First-principles data

Nb6RuZn (space group Pm-3) by r2SCAN -> absorption cross section per unit volume of a small sphere in water from 400 to 700 nm 9.8 μm²/μm³, absorption cross section per unit volume of a small sphere in water from 700 to 1350 nm 2.5 μm²/μm³
BaMg5 (space group No. 216) by r2SCAN -> Mg–Mg nearest-neighbor distance 3.10 Å, shortest Ba–Mg bond length 3.66 Å
CaFe(NO)(CN)5·4H2O (space group P-1) by r2SCAN + spin-orbit coupling -> SOC-corrected r2SCAN band gap 2.69 eV
Mg2ZnAl (space group No. 38) by r2SCAN -> K_0 56 GPa
CaTeO3 (space group Pca21) by r2SCAN+rVV10 -> electron effective mass parallel to the layers 2.4 mₑ, electron effective mass for density of states calculations 2.1 mₑ, N_c at 300 K 7.6e+19 cm^-3, energy difference between the first and second conduction bands 0.03 eV, hole mass 2.9 mₑ, in-plane hole effective mass 4.2 mₑ
LiCa2Rh3 (space group No. 166) by r2SCAN -> interband part of Im ε(ω) at a photon energy of 3 eV 13, interband part of Im ε(ω) at a photon energy of 5 eV 5.7
La3Ni2PtSn3 (space group P-62m) by r2SCAN -> average interband ε₂ between 800 and 2500 nm 23
RbCdGaF6 (space group No. 74) by HSE06 -> calculated direct band gap 6.34 eV, calculated band gap with SOC 6.33 eV